Calculated properties

## Sc4RhAu2Ag (R-3m), (11-20) surface, 4.7 Å film
HSE06 results
remark: doubtful: it includes the strain energy of another functional's geometry
surface energy: 1.16 J/m²

## naquite (FeSi)
MACE-MPA-0 (machine-learned potential) results
volume: 10.7 Å³ per atom

## NbZn7Se8 (P-4m2, no. 115), far pair
PBEsol+U results
remark: doubtful
net spin moment of the cell: 5.905 μB
largest spin moment on one atom: 1.934 μB

## La2FeSnO6(11-20) surface (R-3, no. 148), 8.7 Å film
PBEsol results
remark: not the ground state; doubtful: the cell's symmetry or starting geometry may have kept it from a lower structure
work function: 4.13 eV

## In2HfSiO7 (Cm)
HSE06 results
computed smallest direct gap: 4.456 eV

## stishovite (SiO2), Au substituting for Si, 1 in 16
PBEsol results
net spin moment of the cell: 1 μB
largest spin moment on one atom: 0.436 μB

## Ba2Ca2Ag4TeS3F4 (I4mm, no. 107)
HSE06 results
energy of formation: -2.09 eV per atom

## PuRh3 (R-3m, no. 166)
r²SCAN results
computed band gap: 0.00 eV
observed: PuRh3 (AuCu3 type, Pm-3m): band gap 0 eV (metallic, no gap)

## Ti3VS8 (Immm)
MS-PBEl results
remark: doubtful: it includes the strain energy of another functional's geometry
energy of mixing from TiS2 and VS2 in the P42/mnm structure: 0.662 meV/atom

## Ta2VW3 (P4/mmm), (110) surface, 6.7 Å film
HSE12s results
density of states within about 0.2 eV of the Fermi level: 0.846 states/eV per atom

## CuCd2GaS4 (Cm, no. 8), Sn substituting for Ga, 1 in 4
PBEsol results
remark: doubtful: the moment doesn't fit the electron count, so bands are partly filled on this k-mesh
net spin moment of the cell: 0.630 μB
largest spin moment on one atom: 0.102 μB

## TaV2Si6(001) surface (C222, no. 21), 12.8 Å film
LDA results
work function: 4.32 eV

## GeAs2Te4 (R-3m, no. 166), Ir substituting for Ge, 1 in 4
HSE06 results
computed widest gap near the Fermi level: 0.496 eV
computed gap between filled and empty levels: 0.000 eV

## CrRh (P4/mmm)
MACE-MPA-0 (machine-learned potential) results
volume: 13.3 Å³ per atom

## YScTa2Ir4Sb3P (Pm)
r²SCAN results
remark: doubtful
mean electron mass: 0.41 electron masses

## In4GaAl2As7 (R3m, no. 160), neutral vacant Al site (site 2 of 2), 42-atom cell, from the pure elements
r2SCAN+D3(BJ)-ATM results
remark: doubtful
defect formation energy: 3.82 eV